DFT results

formula; symmetry; case; method; remark; result
WMoC; R3m, No. 160; -; PW91; -; "mean density of states in a window of roughly ±0.2 eV centred on EF 0.503 states/eV per atom; average Fermi velocity 5.669 10⁵ m/s"
InGaAlAs3; P3m1; neutral As vacancy (next to 3 Al and 1 In), 24-atom cell; RPBE+D3; doubtful: the moment doesn't fit the electron count, so bands are partly filled on this k-mesh; "net magnetic moment of the simulation cell (spin only) 0.758 μB; maximum atom-resolved spin moment 0.043 μB"
LaYSc2O6; Pmn21, No. 31; -; LDA; doubtful: it includes the strain energy of another functional's geometry; ΔE_mix vs. Pnma LaScO3 and Pnma YScO3 9.43 meV per atom
marcasite iron ditelluride; -; -; rev-vdW-DF2; -; mean density of states in a window of roughly ±0.4 eV centred on EF 0.306 states/eV per atom
Na2CoSnO4; C2/m; -; GGA-PBE; without LO-TO splitting; highest phonon wavenumber at q = 0 (without LO–TO splitting) 528 cm⁻¹
WSiC2; P3m1, No. 156; N on the C site (next to 4 Si), under -0.5% of biaxial strain in the (0001) plane (on the ordered crystal's own axes), 1 in 16; GGA-PBEsol; -; mean density of states in a window of roughly ±0.4 eV centred on EF 0.351 states/eV per atom
α-scandium; -; substitutional Li atom, 1 in 36; GGA-PBEsol; -; substitution energy E_sub 0.7 eV
Co2AlPb2; P-3m1, No. 164; (10-10) surface plane, 10.4 Å film; LDA; -; "mean nearest-neighbor separation 2.455 Å; geometric slab thickness excluding atomic radii 9.077 Å; minimum interatomic distance 2.291 Å"
CuO; P42/mmc; -; LDA; -; mean density of states in a window of roughly ±0.4 eV centred on EF 0.553 states/eV per atom
Mg3ZnIn2; P-62m; neutral H interstitial, 36-atom cell; RPBE; -; mean density of states in a window of roughly ±0.4 eV centred on EF 0.404 states/eV per atom
TiHfCN; R3m, No. 160; (11-20) surface plane, 6.3 Å film; PET-OMat-S (machine-learned potential); -; γ_surf 2.9 J m⁻²
Ir2AlSi2; P-3m1, No. 164; (10-10) surface plane, 7.1 Å film; GGA-PBEsol; -; γ_surf 2.0 J m⁻²